formula & space group & theory & result \\
\hline
Ba$_2$CaGa$_2$As$_4$ & C2/m & r2SCAN+rVV10 & effective mass of holes at 4° to the c-axis 0.31 mₑ; m*$_h$,b 1.3 mₑ; hole effective mass at 4° from the a* axis 2.5 mₑ \\
Y$_3$ZnGa & Cmcm & DFT-r2SCAN & ρλ figure of merit along the worst transport axis 58.3 ×10⁻¹⁶ Ω m² \\
AgSnNb$_2$S$_4$ & P-3m1 & DFT-r2SCAN & average Ag Bader charge 0.32 e; average Sn Bader charge 0.43 e; average Nb Bader charge 1.56 e; average S Bader charge -0.97 e \\
MnScInTe3 & Cmcm & r2SCAN with spin–orbit coupling & magnetic anisotropy energy density 0.070 MJ/m³; magnetocrystalline anisotropy energy 0.076 meV per magnetic atom \\